Computed values

1. tetragonal Ni5Sc4Y (space group P4/mmm), in the unit cell of YSc4Ir5: DFT (LDA) (remark: doubtful) density of states within about 0.2 eV of the Fermi level 0.762 states/eV per atom
2. trigonal Pd2LaCaAs2 (space group P-3m1): SCAN density of states within about 0.2 eV of the Fermi level 0.245 states/eV per atom
3. orthorhombic GaSc3 (space group Immm): DFT-r2SCAN density of states within about 0.2 eV of the Fermi level 0.825 states/eV per atom, mean Fermi velocity 2.959 10⁵ m/s, energy relative to the P63/mmc structure -20.18 meV/atom
4. orthorhombic In2Ga3As2Bi3 (space group Imm2), biaxial ε∥ = +0.75%, (001) plane: DFT-r2SCAN density of states within about 0.2 eV of the Fermi level 0.063 states/eV per atom, energy relative to the unstrained cell 0.666 meV/atom, mean in-plane stress, positive in tension 0.513 GPa